With r2SCAN, we obtain for Y3MnFeSb3O14 [R-3m] a ΔH<sub>f</sub> of -2.49 eV atom⁻¹.
With PET-MAD-S 1.6+D3(BJ) (machine-learned potential), we obtain for BaYSe2H [P4/mmm] (on the lattice of BaYSe2F) a polycrystalline shear modulus in the Voigt-Reuss-Hill approximation of 29.86 GPa, a polycrystalline Young's modulus (Hill) of 73.48 GPa, an elastic constant C<sub>11</sub> of 121.2 GPa, an elastic constant C<sub>12</sub> of 27.95 GPa, an elastic constant C<sub>13</sub> of 8.94 GPa and an elastic constant C<sub>33</sub> of 85.31 GPa.
With WC, we obtain for Cu2GaScS4 [I-4] (remark: doubtful) a harmonic mean of the directional hole effective masses of 2.681 m0.
With PBEsol, we obtain for Rh3Pt5 [I-4m2] an atomic volume of 14.4 Å³ per atom.
With LDA, we obtain for HfIr<sub>5</sub>Al<sub>4</sub> [P4/mmm, no. 123] (under uniaxial strain of +2.25% in the [001] direction, other dimensions fixed) a calculated bandgap energy of 0.00 eV.
Calculations on silver dicyanamide [Cmcm, no. 63] (under uniaxial strain of +2% in the [001] direction, other dimensions fixed) with PBEsol (remark: doubtful) yield a harmonic mean of the directional hole effective masses of 1.187 m0.
With PBEsol, we obtain for Ru2Ga2Ge [P-3m1] a ΔH<sub>f</sub> of -0.23 eV atom⁻¹.
With PET-OMat-S (machine-learned potential), we obtain for Ti<sub>4</sub>Co<sub>3</sub>IrSb<sub>4</sub> [P-43m, no. 215] (remark: without LO-TO splitting) a highest Γ-point phonon frequency of 298 cm^-1.
Calculations on MoPt4 [I4/m] with PET-MAD-S 1.6 (machine-learned potential) (remark: without LO-TO splitting) yield a highest Γ-point phonon frequency of 172 cm^-1.
Calculations on FePd<sub>8</sub>Cu<sub>2</sub> [C2/m, no. 12] with MACE-MPA-0 (machine-learned potential) yield a ΔH<sub>f</sub> of -0.08 eV atom⁻¹.
Calculations on Ti3VS6Se2 [P3m1] with LDA yield a near-Fermi-level density of states (DOS, window half-width ≈ 0.4 eV) of 0.567 states/eV per atom, a spin polarization around the Fermi energy of -5.69 % and a largest atomic spin magnetic moment of 0.661 Bohr magnetons.
With rev-vdW-DF2, we obtain for WMo<sub>3</sub>S<sub>2</sub>Te<sub>6</sub> [Imm2, no. 44] (ε<sub>biax</sub> = +1% in the (010) plane) an atomic volume of 24.1 Å³ per atom.
With PET-OMat-S (machine-learned potential), we obtain for Ti2V2C3 [R3m] (+2% biaxial strain in the (0001) plane) an E<sub>strain</sub> of 11.36 meV atom⁻¹ and a mean in-plane normal stress in the tension-positive convention of 8.101 GPa.
Calculations on PtAl3 [P63/mmc] with r2SCAN yield an atomic volume of 15.7 Å³ per atom.
With SevenNet-l3i5 (machine-learned potential), we obtain for Sc2Fe2CoAl [C2/m] (+1% biaxial strain in the (100) plane) an atomic volume of 14.8 Å³ per atom.
With rVV10, we obtain for MgCr<sub>2</sub>Cl<sub>6</sub> [C2/m, no. 12] an atomic volume of 22.3 Å³ per atom.
With HSE06, we obtain for TlIrS2 [P63/mmc] (on the lattice of CsIrS2) a calculated min. direct gap of 1.650 eV, a harmonic mean of the directional hole effective masses of 0.643 m0, a polycrystalline shear modulus in the Voigt-Reuss-Hill approximation of 23.25 GPa, a polycrystalline Young's modulus (Hill) of 60.71 GPa, an elastic constant C<sub>11</sub> of 139.8 GPa and an elastic constant C<sub>12</sub> of 34.52 GPa.
Calculations on FePt2Ni [P4/mmm] with PBEsol+DMFT yield a highest long-lived on-site d-electron moment in the paramagnetic (PM) phase of 2.816 Bohr magnetons and a largest instantaneous d-shell moment m<sub>inst</sub> of 2.980 Bohr magnetons.
Calculations on C<sub>14</sub>H<sub>14</sub>NiO<sub>16</sub> [P-1, no. 2] with LDA yield a largest atomic spin magnetic moment of 1.573 Bohr magnetons.
Calculations on Pb2Sn2S3Te [Cm] with r2SCAN yield a median ħω of optical transitions of 2.679 eV.
With PBEsol, we obtain for Sc2O3 [C2/m] a calculated min. direct gap of 3.899 eV. Experiment gives Sc2O3 (Ia-3) a band gap of 5.7 eV.
Calculations on CrCo<sub>2</sub>Sn [Fm-3m, no. 225] (at the lattice parameters of CrRh<sub>2</sub>Sn) with HSE06 yield a near-Fermi-level density of states (DOS, window half-width ≈ 0.2 eV) of 0.375 states/eV per atom, a spin polarization around the Fermi energy of 3.29 % and a largest atomic spin magnetic moment of 3.677 Bohr magnetons.
Calculations on C<sub>20</sub>H<sub>16</sub>Br<sub>4</sub>FeS<sub>8</sub>Se<sub>8</sub> [P-1, no. 2] ((010) in-plane biaxial strain of -2.4%, no out-of-plane cell relaxation) with HSE06+D3(BJ) yield a largest atomic spin magnetic moment of 3.991 Bohr magnetons.
Calculations on La<sub>2</sub>Ni<sub>4</sub>InSi<sub>3</sub> [P-4m2, no. 115] (under uniaxial strain of -4.5% in the [100] direction, other dimensions fixed) with r2SCAN yield an average nearest-neighbor distance of 2.491 angstrom, a shortest La–X distance (X in the first shell) of 3.054 angstrom and a maximum first-shell La–neighbour separation r<sub>max</sub> of 3.528 angstrom.
Calculations on Zr<sub>2</sub>NiSi<sub>3</sub> [P6<sub>3</sub>/mmc, no. 194] with r2SCAN yield a calculated bandgap energy of 0.00 eV.
With PET-MAD-S 1.6 (machine-learned potential), we obtain for LiAgPb<sub>2</sub>S<sub>3</sub> [Cm, no. 8] (remark: without LO-TO splitting) a highest Γ-point phonon frequency of 373 cm^-1.
Calculations on RuPd<sub>3</sub>Ge<sub>4</sub> [Pm, no. 6] (ε<sub>biax</sub> = +1% in the (001) plane) with r2SCAN yield an atomic volume of 15.9 Å³ per atom.
Calculations on Zr<sub>4</sub>PtIn<sub>2</sub>Ga [I4/mmm, no. 139] with r2SCAN yield a ΔH<sub>f</sub> of -0.60 eV atom⁻¹.
Calculations on TiRuAl [Amm2] (+1.5% uniaxial strain along [001]) with PBEsol yield an atomic volume of 15.2 Å³ per atom.
Calculations on Ti<sub>3</sub>CrSi<sub>4</sub> [R-3m, no. 166] with SCAN+rVV10 (remark: doubtful: it includes the strain energy of another functional's geometry) yield a ΔH<sub>f</sub> of -0.34 eV atom⁻¹.
With PBEsol, we obtain for Lu2C2N4O [C2/c] a harmonic mean of the directional hole effective masses of 1.507 m0.
Calculations on Ca<sub>8</sub>Te<sub>3</sub>SeH<sub>8</sub> [C2/m, no. 12] with N12 yield a calculated min. direct gap of 1.160 eV.